Al1 In1 N10 Sc6 Y2 (Pm); DFT-LDA (remark: doubtful: the gap is so narrow that the bands may be inverted); electron effective mass 0.31 electron masses
SnPtSe4 (tin platinum selenide) (C2/m), freestanding sheet, 2 layers; vdW-DF-C09; electron affinity 4.9 eV
Mg2ZnHgSeTe3 (Aem2); PBEsol+D3(BJ); electron effective mass 0.10 electron masses
rubidium fluoroborate (Cmcm), substitutional zinc impurity at the boron site, 1 in 6; r2SCAN meta-GGA (remark: doubtful: it includes the strain energy of another functional's geometry); substitution energy 6.2 eV
Bi4 Ge1 Se8 Sn1, freestanding sheet; r2SCAN meta-GGA (remark: doubtful); electron affinity 5.7 eV
B5N2P3 (Imm2), (010) surface, 14.8 Å film; r2SCAN meta-GGA; ionization energy 5.4 eV
iron ditelluride, thin film exposing the (010) face, about 9 Å thick, with Se for the outermost Te; r²SCAN+rVV10 (remark: doubtful); work function 5.1 eV
α-tin(II) oxide (P4/nmm); PBE+D3(BJ); density of states within about 0.4 eV of the Fermi level 0.046 states/eV per atom